Simulation summary

rhombohedral HfTaCSi (space group R3m, rhombohedral), at a pressure of 10 GPa by PET-OMAD-S (machine-learned potential) → average volume per atom 13.7 Å^3/atom
orthorhombic Sr<sub>2</sub>BiTaO<sub>6</sub> (space group Pmm2, orthorhombic) by rev-vdW-DF2 (remark: doubtful) → directionally averaged hole effective mass (harmonic mean) 1.146 m_e
NbWTi₂O₈ (space group Immm), +1.5% uniaxial strain parallel to [100] by r2SCAN meta-GGA → cell length a 5.927 Å, lattice parameter b 6.601 Å, lattice constant c 6.782 Å, density 6.264 g/cm^3, mean nearest-neighbour (NN) spacing 1.979 Å, shortest Ti nearest-neighbour distance 1.970 Å
tetragonal MnZnTe<sub>2</sub> (space group P-4m2, tetragonal) by DFT-LDA (remark: not the ground state; doubtful) → DOS within ~0.2 eV of E<sub>F</sub> 0.323 states/eV per atom, near-E<sub>F</sub> spin polarization -32.84 %, energy per atom referenced to the Pnnm structure -9.08 meV per atom
BSb, sheet by DFT (PBEsol) → ionization energy 4.57 eV
orthorhombic PtMn<sub>2</sub> (space group Immm, orthorhombic) by DFT-LDA (remark: not the ground state) → DOS within ~0.2 eV of E<sub>F</sub> 1.480 states/eV per atom, average Fermi velocity 2.646 10⁵ m/s, maximum atom-resolved spin moment 0.000 Bohr magnetons
monoclinic ordered Hf<sub>0.5</sub>Ti<sub>0.5</sub>O<sub>2</sub> (space group Pc, monoclinic), biaxially strained by -0.8% in the (001) plane by DFT (PBEsol) → frequency of the lowest Γ-point optical mode (negative values denote imaginary frequencies) 126.9 cm⁻¹
AgCuH2O2 (space group P-4m2) by MACE-MPA-0 (machine-learned potential) → E<sub>form</sub> -0.52 eV/atom